When ZrGa6 (Fm-3m) is calculated with DFT-HSE06, the K0 is 78 GPa.
When Ag2NiCu2Al5 (Cm) is calculated with MACE-MPA-0 (machine-learned potential), the K0 is 102 GPa.